Calculated properties

Calculations on PbTe in Pm-3m with r2SCAN yield a density of electronic states g(E) within roughly 0.2 eV on either side of the Fermi level of 0.523 states/eV per atom and a ⟨v$_F$⟩ of 5.665 10⁵ m/s.
With revPBE, we obtain for CuInPI in I2$_1$2$_1$2$_1$ (+1.5% shear, axes [010] and [001]) an E$_{strained}$ − E$_{unstrained}$ of 0.182 meV atom⁻¹ and a τ of 0.153 GPa.
Calculations on cubic GeTe in Fm$\bar{3}$m with PBE0 yield a calculated E$_g$ of 0.00 eV. Experiment gives GeTe (amorphous) an optical gap of 0.7 eV (298 K, Tauc gap).
Calculations on Li$_2$AuBi in F$\bar{4}$3m with PBEsol (remark: without LO-TO splitting) yield an ω$_{max}$(Γ) of 290 1/cm.